DFT results

- one Li atom on free-standing monolayer 1T-ZrS2 with two S vacancies, one in each face and as close as they can be: r²SCAN+rVV10 (remark: this method missed its lab check; the empty opening is metastable) energy relative to the free atom (at the transition state for passing through) -1.07 eV, energy relative to bulk Li (at the transition state for passing through) 0.55 eV, energy relative to an adatom on the pristine sheet (at the transition state for passing through) 1.99 eV
- one Ni atom on free-standing monolayer 1H-MoS2 with two S vacancies, one in each face and as close as they can be: HSE06+rVV10 on r²SCAN+rVV10 geometries (remark: the same calculation in r2SCAN+rVV10 missed its lab check; the top is a crossing of two electronic states) energy relative to the free atom (at the transition state for passing through) -0.89 eV, energy relative to an adatom on the pristine sheet (at the transition state for passing through) 1.42 eV
- single Mo atom on freestanding pristine monolayer InSe: r²SCAN+rVV10 (remark: this method missed its lab check; the top is a crossing of two electronic states; the highest hop lies on one face, not in the crossing) energy relative to the free atom (at the transition state for passing through) -0.65 eV, energy relative to bulk Mo (at the transition state for passing through) 5.34 eV
- single P atom on a freestanding h-BN monolayer with one B vacancy: HSE06-D3(BJ) on r²SCAN+rVV10 geometries (remark: r2SCAN+rVV10 missed the one such barrier measured; partly strain, at r2SCAN+rVV10's lattice constant) energy relative to the free atom (at the transition state for passing through) -6.77 eV, energy relative to an adatom on the pristine sheet (at the transition state for passing through) -6.60 eV
- single Mn atom on freestanding monolayer h-BN with one N vacancy: r²SCAN+rVV10 (remark: this method missed its lab check; the top is a crossing of two electronic states) energy relative to the free atom (at the transition state for passing through) 0.37 eV, energy relative to bulk Mn (at the transition state for passing through) 3.83 eV, energy relative to an adatom on the pristine sheet (at the transition state for passing through) 0.54 eV
- one niobium atom on an unsupported 1H-phase WSe₂ monolayer with one selenium vacancy on the upper side: rev-vdW-DF2 on r²SCAN+rVV10 geometries (remark: the same calculation in r2SCAN+rVV10 missed its lab check; the top is a crossing of two electronic states) energy relative to the free atom (at the transition state for passing through) -1.76 eV, energy relative to an adatom on the pristine sheet (at the transition state for passing through) 0.22 eV
- single V atom on freestanding monolayer 1H-MoS₂ with a top-and-bottom S pair both substituted by O: rev-vdW-DF2 on r²SCAN+rVV10 geometries (remark: the same calculation in r2SCAN+rVV10 missed its lab check) energy relative to the free atom (at the transition state for passing through) -0.55 eV, energy relative to an adatom on the pristine sheet (at the transition state for passing through) 2.11 eV
- one Hf atom on free-standing pristine monolayer GaS: r²SCAN+rVV10 (remark: this method missed its lab check; may not be converged; the highest hop lies on one face, not in the crossing) energy relative to the free atom (at the transition state for passing through) -1.09 eV, energy relative to bulk Hf (at the transition state for passing through) 5.60 eV
- Ta adatom on a free-standing 1T-PtSe₂ monolayer with a nearest-neighbour Se divacancy across the layer, one vacancy in the top and one in the bottom face: RPBE on r²SCAN+rVV10 geometries (remark: the same calculation in r2SCAN+rVV10 missed its lab check; may not be converged) energy relative to the free atom (at the transition state for passing through) -6.33 eV
- single Sc atom on freestanding pristine monolayer GaS: r²SCAN+rVV10 (remark: this method missed its lab check; the highest hop lies on one face, not in the crossing) energy relative to the free atom (at the transition state for passing through) -1.10 eV, energy relative to bulk Sc (at the transition state for passing through) 3.09 eV
- one calcium atom on an unsupported 1H-phase MoS₂ monolayer with one sulfur vacancy on the upper side: r²SCAN+rVV10 (remark: this method missed its lab check; an electronic state is unsure) energy relative to the free atom (at the transition state for passing through) 3.23 eV, energy relative to bulk Ca (at the transition state for passing through) 5.47 eV, energy relative to an adatom on the pristine sheet (at the transition state for passing through) 4.99 eV
- one Ir atom on suspended single-layer 1H-WS₂ with one O substituting for S on the upper side: rev-vdW-DF2 on r²SCAN+rVV10 geometries (remark: the same calculation in r2SCAN+rVV10 missed its lab check) energy relative to the free atom (at the transition state for passing through) 0.53 eV, energy relative to an adatom on the pristine sheet (at the transition state for passing through) 3.61 eV